DFT results

* MnCr<sub>3</sub>Al<sub>4</sub>B<sub>4</sub> in Cm: DFT-r2SCAN (remark: doubtful: it includes the strain energy of another functional's geometry) energy of mixing from MnAlB and CrAlB in the Cmmm structure 1.751 meV/atom